DFT results

When the reaction [C4H9S]* + SiH3(NSi2H6) → NSi2H6* + [C4H9S]SiH3 at a full inhibitor layer of butanethiol (bound by BuSH → C4H9S* + ½ H2; 5.6 per nm²), less one molecule per cell, on clean TiN (100) facet (1.78 nm² periodic slab model) is calculated with rev-vdW-DF2//r2SCAN+rVV10 (remark: not checked against measurements; other bonds change too; the reference layer relaxed to a lower form), the energy of the separated products relative to the separated reactants is 1.07 eV.

When the reaction Ru(dmbd)(CO)3 → Ru(dmbd)(CO)2* + CO (Ru(dmbd)(CO)3 = tricarbonyl(2,3-dimethylbutadiene)ruthenium) on hydroxylated rutile SnO2(110), with 4.7 terminal OH and 4.7 bridging OH per nm² (1.29 nm² cell) is calculated with HSE06-D3(BJ)//r2SCAN+rVV10 (remark: not checked against measurements; sensitive to the slab's thickness), the reaction energy from the separated reactants to the adsorbed products is 0.55 eV, the energy of the separated products relative to the separated reactants is 0.63 eV and the desorption energy of the gaseous by-product is 0.08 eV.

When the reaction Si-H* + RuO4 → Si-(RuO4·H)* on H/Si(110) (1 H on each first-layer Si) (1.25 nm² periodic slab model) is calculated with rev-vdW-DF2//r2SCAN+rVV10 (remark: not checked against measurements), the reaction energy from the separated reactants to the adsorbed products is -2.54 eV.

We ran RPBE//r2SCAN+rVV10 on the reaction AlCl3 → AlCl* + Cl* + Cl* (in which further bonds part too) on bare Mo(110) (1.12 nm² cell) (remark: not checked against measurements; other bonds change too) and found that its reaction energy from the separated reactants to the adsorbed products is -2.31 eV.

We ran optB88-vdW//r2SCAN+rVV10 on the reaction N-H* + Hf(NMe2)4 → N-Hf(NMe2)3* + HNMe2 (Hf(NMe2)4 = tetrakis(dimethylamido)hafnium) on β-Si3N4(0001) with 6.0 Si-H/nm² and 6.0 NH/nm² (1.50 nm² periodic slab model) (remark: not checked against measurements) and found that its energy of the separated products relative to the separated reactants is -0.32 eV and its overall energy change from isolated reactants to isolated products (with annealing of the surface) is -0.67 eV.

When the reaction Ru(tmm)(CO)3 → Ru(tmm)(CO)2* + CO (Ru(tmm)(CO)3 = tricarbonyl(trimethylenemethane)ruthenium) on Si0.5Ge0.5(100) with OH on the Si end and H on the Ge end of each dimer, placed on alternate sides of the row (1.22 nm² periodic slab model) is calculated with HSE06-D3(BJ)//r2SCAN+rVV10 (remark: not checked against measurements; one random arrangement of the alloy), the reaction energy from the separated reactants to the adsorbed products is 0.52 eV, the energy of the separated products relative to the separated reactants is 0.83 eV and the desorption energy of the gaseous by-product is 0.31 eV.

When the reaction Mo(CO)6 → MoC6O6* (in which the surface's O-H bond parts) on hydroxylated (-111) surface of monoclinic HfO2 with terminal and bridging OH coverages of 2.3 and 2.3 nm⁻², respectively (1.31 nm² periodic slab model) is calculated with HSE06-D3(BJ)//r2SCAN+rVV10 (remark: not checked against measurements), the reaction energy from the separated reactants to the adsorbed products is -1.21 eV.

We ran r2SCAN+rVV10 on the reaction HfCp(NMe2)3 → Hf(C5H5)(NMe2)2* + NMe2* (HfCp(NMe2)3 = (cyclopentadienyl)tris(dimethylamido)hafnium) on OH-covered wurtzite CoO(0001) (5.7 bridging OH/nm²) as a model for the native oxide on Co (1.40 nm² periodic slab model) (remark: not checked against measurements) and found that its reaction energy from the separated reactants to the adsorbed products is -2.00 eV.